{"compound": "YScAlN3", "space_group": "Cm", "method": "DFT-PBEsol", "volumetric mass density [g/cm3]": 4.886, "mean distance to the closest neighbouring atom [Å]": 2.123, "a [Å]": 14.22, "b-axis length [Å]": 3.161, "lattice parameter c [Å]": 6.316, "conventional unit cell angle β [deg]": 103.7}
{"compound": "rhombohedral chromium aluminum tantalum selenide (Cr2AlTaSe6)", "space_group": "R3, rhombohedral", "method": "DFT-PBEsol", "volumetric mass density [g/cm3]": 6.668, "mean distance to the closest neighbouring atom [Å]": 2.497, "a [Å]": 6.367, "lattice parameter c [Å]": 16.72, "⟨dNN⟩ (Ta site, 8-fold coordination) [Å]": 2.640}
{"compound": "bcc Sc", "method": "DFT-PBE", "volumetric mass density [g/cm3]": 3.012, "mean distance to the closest neighbouring atom [Å]": 3.181, "a [Å]": 3.673, "⟨dNN⟩ (Sc site, 8-fold coordination) [Å]": 3.181, "measured": "a = 3.752 Å (β, bcc, 1623 K); Sc (hcp, P63/mmc): density 3 g/cm³"}
{"compound": "tetragonal intermetallic Fe5Co4Pt", "space_group": "P4/mmm, tetragonal", "method": "DFT-PBE", "volumetric mass density [g/cm3]": 9.834, "mean distance to the closest neighbouring atom [Å]": 2.476, "a [Å]": 2.797, "lattice parameter c [Å]": 15.33, "⟨dNN⟩ (Pt site, 8-fold coordination) [Å]": 2.692}